Computed values

Calculations on the reaction HfI4 → HfI4* (between the inhibitors) at a full inhibitor layer of (dimethylamino)trimethylsilane (bound by SiMe3(NMe2) + H* → SiC3H9* + C2H7N; 2.5 per nm²), less one molecule per cell, on amorphous HfO2 with 6.7 OH per nm² (1.19 nm² cell, gas at 10 Pa) with transition-state theory on HSE06-D3(BJ)//r2SCAN+rVV10 (remark: not checked against measurements; a higher saddle may lie on the way; a lower path may exist; from a constrained structure, not a true saddle; one patch of a glass that a learned potential made; the top may be a constrained point on the way into the layer; with estimated vibrations) yield a log10[k(250 °C)/s⁻¹] for the adsorbed precursor state reacting of 4.4.
Calculations on the reaction O-H* + MoO2Br2 → O-MoOBr2(OH)* on TiN(111) capped by 1 ML O in the next-layer N positions, with one in three O bearing H (A = 0.93 nm², P = 10 Pa) with transition-state theory on optB88-vdW//r2SCAN+rVV10 (remark: r2SCAN+rVV10 missed its lab check on sticking probabilities; crowded by its periodic images; the adsorbed molecule is an ion) yield a log10[k(250 °C)/s⁻¹] for the adsorbed precursor state reacting of 12.4 and a log10(forward TOF / s⁻¹) at 250 °C, without the back reaction of 4.1.
With transition-state theory on rev-vdW-DF2//r2SCAN+rVV10, we obtain for the reaction [C5H7O2]* + Ti(NMe2)4 → NMe2* + [C5H7O2]Ti(NMe2)3 (Ti(NMe2)4 = tetrakis(dimethylamido)titanium) at a full inhibitor layer of acetylacetone (enol) (bound by Hacac + NH2* → C5H7O2* + NH3; 3.4 per nm²), less one molecule per cell, on amorphous Si3N4 with 4.3×10¹⁴ cm⁻² NH2 and 4.3×10¹⁴ cm⁻² NH (A = 1.16 nm², P = 10 Pa) (remark: not checked against measurements; from a constrained structure, not a true saddle; its edge-sharing tetrahedra may be unusually reactive; one patch of a glass that a learned potential made; the slab has a lower form; with estimated vibrations) a log10[k(250 °C)/s⁻¹] for the adsorbed precursor state reacting of -25.0.
Calculations on the reaction Ru(EtCp)* + H2 → RuH(EtCp)* + H* (with that H on an atom that held the fragment) on hydroxylated monoclinic ZrO2(-111), with 4.5 bridging OH per nm², carrying the product of O-H* + Ru(EtCp)2 → O-Ru(EtCp)* + EtCpH (A = 1.33 nm², P = 10 Pa) with transition-state theory on HSE06-D3(BJ)//r2SCAN+rVV10 (remark: not checked against measurements; the precursor's own reaction is doubtful) yield a log10[k(250 °C)/s⁻¹] for the adsorbed precursor state reacting of 8.4.
With transition-state theory on ωB97M-V//r2SCAN+rVV10, we obtain for the reaction O-H* + Ru(cymene)(chd) → O-Ru(chd)(cymene·H)* (Ru(cymene)(chd) = (1,3-cyclohexadiene)(p-cymene)ruthenium) at a full inhibitor layer of bis(dimethylamino)dimethylsilane (bound by SiMe2(NMe2)2 + H* → SiC4H12N* + C2H7N; 0.7 per nm²) on methylated amorphous SiO2 with 2.8 Si-CH3/nm² and 1.4 OH/nm² (model of SiOCH) (A = 1.45 nm², P = 10 Pa) (remark: not checked against measurements; an unconfirmed saddle; one patch of a glass that a learned potential made; the slab may have a lower form; with estimated vibrations) a log10[k(250 °C)/s⁻¹] for the adsorbed precursor state reacting of -9.1.
Calculations on the reaction SiMe3(OMe) → SiMe3* + OMe* (SiMe3(OMe) = methoxytrimethylsilane) on bare Ru(0001) (1.01 nm² cell, gas at 10 Pa) with transition-state theory on optB88-vdW//r2SCAN+rVV10 (remark: r2SCAN+rVV10 missed its lab check on sticking probabilities; from a constrained structure, not a true saddle; with estimated vibrations) yield a log10[k(250 °C)/s⁻¹] for the adsorbed precursor state reacting of 4.5.
With transition-state theory on optB88-vdW//r2SCAN+rVV10, we obtain for the reaction MoCp2H2 → MoH(C5H5)2* + H* (MoCp2H2 = bis(cyclopentadienyl)dihydridomolybdenum) at a full inhibitor layer of bis(dimethylamino)dimethylsilane (bound by SiMe2(NMe2)2 → SiC4H12N* + C2H6N*; 1.3 per nm²) on bare tungsten(110) (A = 1.48 nm², P = 10 Pa) (remark: not checked against measurements; from a constrained structure, not a true saddle; the inhibitors move aside, over an unknown barrier; the top may be a constrained point on the way into the layer; with estimated vibrations) a log10[k(250 °C)/s⁻¹] for the adsorbed precursor state reacting of -9.8.
With transition-state theory on optB88-vdW//r2SCAN+rVV10, we obtain for the reaction Hf(NMe2)4 → Hf(NMe2)3* + NMe2* (Hf(NMe2)4 = tetrakis(dimethylamido)hafnium) at a full inhibitor layer of butylamine (bound by BuNH2 → C4H10N* + ½ H2; 6.1 per nm²) on bare copper(111) (A = 1.48 nm², P = 10 Pa) (remark: not checked against measurements; a surface atom is drawn up, over an unknown barrier; from a constrained structure, not a true saddle; its electronic state is in doubt; with estimated vibrations) a log10[k(250 °C)/s⁻¹] for the adsorbed precursor state reacting of -24.8.